Calculated properties

When Ta2W2Ir (space group I4/mmm) is calculated with HSE, the volume is 16.3 Å³/atom.
When high-pressure clinoenstatite (MgSiO3) (space group C2/c) is calculated with TASK, the mean electron effective mass is 0.46 m_e.